Calculations on InPt<sub>2</sub>Sc (space group P4/mmm, No. 123) with DFT (PBEsol) (remark: without LO-TO splitting) yield a top optical phonon of 297 cm⁻¹. Calculations on H<sub>3</sub>SBr (space group R3m, No. 160) (uniaxial strain ε = +1.5% along [1-100]) with rVV10 (remark: without LO-TO splitting) yield a top optical phonon of 2122 cm⁻¹. With HSE06 hybrid DFT, we obtain for CuPdRhZr (space group Pmmm, No. 47) (remark: without LO-TO splitting) a top optical phonon of 217 cm⁻¹. Calculations on Sn<sub>7</sub>Pd<sub>5</sub> (space group I4mm, No. 107) with HSE06 hybrid DFT (remark: without LO-TO splitting) yield a top optical phonon of 203 cm⁻¹. Calculations on Hg<sub>2</sub>SnTl<sub>2</sub>Te<sub>4</sub> (space group C2/m, No. 12) with r2SCAN meta-GGA (remark: without LO-TO splitting) yield a top optical phonon of 130 cm⁻¹. Calculations on GaAcCaO<sub>4</sub> (space group I4mm, No. 107) with r2SCAN meta-GGA (remark: without LO-TO splitting) yield a top optical phonon of 660 cm⁻¹. Calculations on cubic pyrochlore Ta<sub>2</sub>Ca<sub>2</sub>O<sub>7</sub> (uniaxial strain ε = -3% along [111]) with DFT (PBEsol) (remark: without LO-TO splitting) yield a top optical phonon of 941 cm⁻¹. With HSE06 hybrid DFT, we obtain for LaPd2GeSi (space group I4mm) (remark: without LO-TO splitting) a top optical phonon of 319 cm⁻¹.